CsAgSn3 [I4mm, no. 107] | Eliashberg theory (on r2SCAN's linear response, with PBEsol's spin-orbit correction) | r2SCAN electronic specific heat coefficient γ, including any spin-orbit correction 8.90 mJ/(mol K²) | anisotropic Eliashberg Tc with the r2SCAN functional (incl. SOC correction, if any) 2.2 K | electron-phonon mass enhancement parameter λ at the r2SCAN level, after any spin-orbit coupling correction 0.68 | Tc (iso. Eliashberg, r2SCAN, incl. any SOC correction) 2.0 K | r2SCAN London penetration depth λL in the clean limit, including any SOC correction 61 nm | r2SCAN superconducting coherence length in the clean limit, including any spin-orbit correction 271 nm
Mg2RuSi2 [C2/m, no. 12] | r2SCAN with the coupling to phonons | r2SCAN electronic specific heat coefficient γ, including any spin-orbit correction 5.91 mJ/(mol K²)
Ti2WGa [P4/mmm, no. 123] | Eliashberg theory (on r2SCAN's linear response, with PBEsol's spin-orbit correction) | r2SCAN electronic specific heat coefficient γ, including any spin-orbit correction 7.44 mJ/(mol K²) | anisotropic Eliashberg Tc with the r2SCAN functional (incl. SOC correction, if any) 0.4 K | electron-phonon mass enhancement parameter λ at the r2SCAN level, after any spin-orbit coupling correction 0.39 | Tc (iso. Eliashberg, r2SCAN, incl. any SOC correction) 0.3 K | r2SCAN London penetration depth λL in the clean limit, including any SOC correction 56 nm | r2SCAN superconducting coherence length in the clean limit, including any spin-orbit correction 1598 nm
Y2AlGe2Si [Pnma, no. 62] | r2SCAN with the coupling to phonons | r2SCAN electronic specific heat coefficient γ, including any spin-orbit correction 8.75 mJ/(mol K²)
In3SbTe2 [Immm, no. 71] | Eliashberg theory (on r2SCAN's linear response, with PBEsol's spin-orbit correction) | r2SCAN electronic specific heat coefficient γ, including any spin-orbit correction 5.75 mJ/(mol K²) | anisotropic Eliashberg Tc with the r2SCAN functional (incl. SOC correction, if any) 0.4 K | electron-phonon coupling constant λ 0.45 | Tc (iso. Eliashberg, r2SCAN, incl. any SOC correction) 0.4 K | r2SCAN London penetration depth λL in the clean limit, including any SOC correction 42 nm | r2SCAN superconducting coherence length in the clean limit, including any spin-orbit correction 2834 nm
NdNiSi2 [Cmcm, no. 63] | r2SCAN with the coupling to phonons | r2SCAN electronic specific heat coefficient γ, including any spin-orbit correction 5.31 mJ/(mol K²)
ThRe2Al2B [P4/mmm, no. 123] | Eliashberg theory (on r2SCAN's linear response, with PBEsol's spin-orbit correction) | r2SCAN electronic specific heat coefficient γ, including any spin-orbit correction 10.18 mJ/(mol K²) | anisotropic Eliashberg Tc with the r2SCAN functional (incl. SOC correction, if any) 0.0 K | electron-phonon coupling constant λ 0.38 | isotropic Migdal–Eliashberg critical temperature 0.0 K | λ × mean-squared phonon energy from r2SCAN (SOC correction included, if any) 286 meV² | logarithmic moment ω_log of the Eliashberg spectral function at the r2SCAN level, after any spin-orbit correction 15.4 meV
Sr2Cu6P5 [I4/mmm, no. 139] | r2SCAN with the coupling to phonons | r2SCAN electronic specific heat coefficient γ, including any spin-orbit correction 7.90 mJ/(mol K²)
NaZnGe [Imm2, no. 44] | r2SCAN with the coupling to phonons | r2SCAN electronic specific heat coefficient γ, including any spin-orbit correction 4.04 mJ/(mol K²)
HfTiN2 [R-3m, no. 166] | Eliashberg theory (on r2SCAN's linear response, with PBEsol's spin-orbit correction) | r2SCAN electronic specific heat coefficient γ, including any spin-orbit correction 6.59 mJ/(mol K²) | anisotropic Eliashberg Tc with the r2SCAN functional (incl. SOC correction, if any) 11.5 K | electron-phonon coupling constant λ 0.80 | Tc (iso. Eliashberg, r2SCAN, incl. any SOC correction) 10.6 K | spread of the SC gap Δ(k) over the FS (r2SCAN, incl. any SOC correction) 48 % | r2SCAN London penetration depth λL in the clean limit, including any SOC correction 38 nm
Ru6Ga5Ge [Cmmm] | r2SCAN with the coupling to phonons | r2SCAN electronic specific heat coefficient γ, including any spin-orbit correction 41.68 mJ/(mol K²)
BiPtTe [P213] | Eliashberg theory (on r2SCAN's linear response, with PBEsol's spin-orbit correction) | r2SCAN electronic specific heat coefficient γ, including any spin-orbit correction 5.24 mJ/(mol K²) | anisotropic Eliashberg Tc with the r2SCAN functional (incl. SOC correction, if any) 0.7 K | electron-phonon mass enhancement parameter λ at the r2SCAN level, after any spin-orbit coupling correction 0.49 | Tc (iso. Eliashberg, r2SCAN, incl. any SOC correction) 0.6 K | r2SCAN London penetration depth λL in the clean limit, including any SOC correction 67 nm | r2SCAN superconducting coherence length in the clean limit, including any spin-orbit correction 745 nm
cubic perovskite BaNbO3 | r2SCAN with the coupling to phonons | r2SCAN electronic specific heat coefficient γ, including any spin-orbit correction 3.53 mJ/(mol K²)
Sc6Al2C [Fm-3m, no. 225] | r2SCAN with the coupling to phonons | r2SCAN electronic specific heat coefficient γ, including any spin-orbit correction 24.59 mJ/(mol K²)
Sc4NS3 [Cmmm, no. 65], spin-orbit: if heavy | r2SCAN with the coupling to phonons | r2SCAN electronic specific heat coefficient γ, including any spin-orbit correction 9.61 mJ/(mol K²)
HfTiCN [R3m, no. 160] | Eliashberg theory (on r2SCAN's linear response, with PBEsol's spin-orbit correction) | r2SCAN electronic specific heat coefficient γ, including any spin-orbit correction 4.26 mJ/(mol K²) | anisotropic Eliashberg Tc with the r2SCAN functional (incl. SOC correction, if any) 2.4 K | electron-phonon coupling constant λ 0.48 | isotropic Migdal–Eliashberg critical temperature 2.1 K | spread of the SC gap Δ(k) over the FS (r2SCAN, incl. any SOC correction) 48 % | λL (clean limit) 39 nm